Computed values

DFT-r2SCAN gives La₂YO₃TeI in P4/nmm, #129 a ΔHf of -3.18 eV/atom.